DFT results

- rhombohedral copper vanadium sulfide (CuV3S6) [R3]: r2SCAN meta-GGA ρ 3.83 g/cm^3, decomposition energy (negative if stable) 62 meV atom⁻¹, E_coh 4.53 eV atom⁻¹, density of states at the Fermi energy 0.17 per eV per atom
- trigonal silver iodide [P3m1]: r²SCAN+D4 ρ 6.10 g/cm^3, decomposition energy (negative if stable) 37 meV atom⁻¹ [lab value: AgI (β): density 5.67 g/cm³ (β form or βγ mixture at ordinary temperature)]
- rhombohedral GeAsTe [R-3m]: r²SCAN+D4 ρ 5.89 g/cm^3, density of states at the Fermi energy 0.057 per eV per atom
- monoclinic Cs2Cr2Cl5F [Cc]: r²SCAN+U ρ 3.46 g/cm^3, decomposition energy (negative if stable) 20 meV atom⁻¹
- NaFeO3 [Pm-3m]: r²SCAN+U ρ 4.03 g/cm^3, decomposition energy (negative if stable) 204 meV atom⁻¹, density of states at the Fermi energy 0.30 per eV per atom
- L21 GdAg2In: GGA-PBE ρ 9.19 g/cm^3, decomposition energy (negative if stable) -21 meV atom⁻¹, E_coh 3.13 eV atom⁻¹, density of states at the Fermi energy 0.43 per eV per atom
- monoclinic N2S3O [P2_1]: r²SCAN+D4 ρ 2.03 g/cm^3, decomposition energy (negative if stable) 400 meV atom⁻¹
- trigonal dititanium oxide [P-31m]: r2SCAN meta-GGA ρ 5.12 g/cm^3, decomposition energy (negative if stable) -31 meV atom⁻¹, E_coh 6.05 eV atom⁻¹, density of states at the Fermi energy 0.39 per eV per atom [lab value: Ti2O (hexagonal, P-3m1): density 5 g/cm³ (X-ray density)]
- rhombohedral manganese vanadium fluoride (MnVF6) [R-3]: r2SCAN meta-GGA ρ 3.54 g/cm^3, decomposition energy (negative if stable) -19 meV atom⁻¹
- tetragonal lithium uranium nitride (Li2UN2) [I4_1/amd]: GGA-PBE ρ 8.07 g/cm^3, decomposition energy (negative if stable) 189 meV atom⁻¹, E_coh 4.77 eV atom⁻¹, density of states at the Fermi energy 0.93 per eV per atom
- Ba2CuO2Cl [P63mc]: r²SCAN+rVV10 ρ 4.55 g/cm^3, decomposition energy (negative if stable) 30 meV atom⁻¹, E_coh 4.95 eV atom⁻¹
- La2Co3O9 [P-3m1]: r2SCAN meta-GGA ρ 6.23 g/cm^3, E_coh 5.34 eV atom⁻¹, density of states at the Fermi energy 0.39 per eV per atom
- monoclinic rubidium chromium fluoride (RbCr2F6) [C2/c]: r²SCAN+U ρ 3.60 g/cm^3
- monoclinic CeOF2 [P2_1/c]: r2SCAN meta-GGA ρ 6.30 g/cm^3, decomposition energy (negative if stable) 17 meV atom⁻¹, E_coh 6.02 eV atom⁻¹
- H4SeO3I2 [P1]: r²SCAN+D4 ρ 3.42 g/cm^3, decomposition energy (negative if stable) 80 meV atom⁻¹
- Sn3S13 [Cm]: r2SCAN meta-GGA ρ 3.06 g/cm^3, decomposition energy (negative if stable) 30 meV atom⁻¹, E_coh 3.26 eV atom⁻¹
- orthorhombic lithium magnesium aluminum telluride (Li2MgAl2Te5) [C222_1]: r2SCAN meta-GGA ρ 3.93 g/cm^3, decomposition energy (negative if stable) 4 meV atom⁻¹, E_coh 3.23 eV atom⁻¹
- ScPd4In3 [P4/mmm], no spin: GGA-PBE ρ 9.42 g/cm^3, E_coh 3.89 eV atom⁻¹, density of states at the Fermi energy 0.46 per eV per atom
- orthorhombic K2PdBi2 intermetallic [Cmmm]: r2SCAN meta-GGA ρ 5.98 g/cm^3, decomposition energy (negative if stable) 61 meV atom⁻¹, E_coh 2.49 eV atom⁻¹, density of states at the Fermi energy 0.55 per eV per atom
- NaNi2FeO6 [P-1]: r2SCAN meta-GGA ρ 4.26 g/cm^3, decomposition energy (negative if stable) 72 meV atom⁻¹, E_coh 4.45 eV atom⁻¹
- monoclinic yttrium hafnium tantalum oxide (YHfTaO6) [C2/c]: r2SCAN meta-GGA ρ 7.96 g/cm^3, E_coh 7.48 eV atom⁻¹
- monoclinic MgSbO2Cl [P2_1/c], treated as non-magnetic: r2SCAN meta-GGA ρ 4.16 g/cm^3, E_coh 4.21 eV atom⁻¹
- triclinic beryllium gallium rhenium oxide (BeGaReO6) [P1]: r²SCAN+rVV10 ρ 4.70 g/cm^3, E_coh 5.60 eV atom⁻¹
- Ag3NbSe4 [P-43m]: r²SCAN+rVV10 ρ 5.29 g/cm^3, decomposition energy (negative if stable) 23 meV atom⁻¹, E_coh 3.82 eV atom⁻¹